H2HgF4 [C2/m] | rev-vdW-DF2 | lattice constant a: 9.712 Å | b-axis lattice constant: 4.493 Å | lattice parameter c: 3.883 Å | ρ: 5.461 g cm⁻³ | average nearest-neighbour interatomic distance: 1.276 Å | ∠(a, c) of the conventional cell: 91.33 °
Cu6In2BiSb [P-6m2] | OFR2 | average volume per atom: 18 Å3/atom